Formula & Space group & Case & Method & Result \\
\hline
orthorhombic CaPb$_{3}$Mo$_{2}$O$_{10}$ & Pmm2 & - & rev-vdW-DF2 & E$_{f}$ -1.94 eV atom⁻¹ \\
hexagonal SrCuAs & P-6m2 & - & HSE06 & computed bandgap 0.00 eV \\
tetragonal AgBSe$_{2}$ & I-42d & (110) face, film thickness 4.0 Å & PET-MAD-S 1.6+D3(BJ) (machine-learned potential) & surface energy 0.31 J/m2 \\
YVO3 & Pnma & (001) surface, 5.2 Å film & HSE06 & ionization energy 4.82 eV \\